Compound & Symmetry & Case & Method & Remark & Result \\
\hline
cubic W₃Ta & Pm-3n & biaxially strained by -1% in the (110) plane & DFT-LDA & - & N(E) within ~0.2 eV of EF 0.659 states/eV per atom; strain energy 4.205 meV atom⁻¹; mean in-plane stress (negative in compression) -4.284 GPa \\
monoclinic Ni₄CaSrAs₄ & C2/m & [100] axis strained by +3%, remaining dimensions unchanged & DFT (PBE) & - & N(E) within ~0.2 eV of EF 0.558 states/eV per atom \\
orthorhombic PbAu₂P₂ & Cmcm & biaxially strained by +0.75% in the (001) plane & vdW-DF-cx & - & N(E) within ~0.2 eV of EF 0.338 states/eV per atom; strain energy 1.280 meV atom⁻¹; mean in-plane stress (negative in compression) 1.289 GPa \\
PtNiCo2 & P4mm & - & WC & - & N(E) within ~0.2 eV of EF 1.113 states/eV per atom; average Fermi velocity 2.295 10⁵ m/s; spin polarization P close to the Fermi level -73.04 %; maximum local spin moment 1.878 μB \\
rhombohedral Ga₂AsSb & R3m & lattice parameters set to In₂AsSb values & DFT (PBEsol) & doubtful & N(E) within ~0.2 eV of EF 0.067 states/eV per atom \\
hexagonal VMoS₄ & P-6m2 & biaxially strained by +1% in the (0001) plane & LDA (VWN) & - & N(E) within ~0.2 eV of EF 0.526 states/eV per atom; maximum local spin moment 0.000 μB \\
tetragonal ZnCoPb₂Se₄ & P4/mmm & - & revTPSS & - & N(E) within ~0.2 eV of EF 0.362 states/eV per atom; spin polarization P close to the Fermi level -59.32 % \\
trigonal MoNbS₂Se₂ & P3m1 & (0001)-plane biaxial strain: -3.6%, cell clamped out of plane & DFT-LDA & - & N(E) within ~0.2 eV of EF 0.491 states/eV per atom \\